- InGaZnO4 quenched into the amorphous state at 270 K ps⁻¹, O atom (bonded to 1 In and 2 Ga; 3.03 Å from the defect) at interstitial H (charge +1; as a hydroxyl; nearest metals Zn at 2.4 Å, Zn at 2.6 Å, In at 2.7 Å, Ga at 3.0 Å and In at 3.0 Å): LAK on r2SCAN geometries (remark: such values missed their lab check; a learned potential made the glass; includes a lasting rearrangement of the glass) ¹⁷O quadrupole coupling constant (C_Q) 4.90 MHz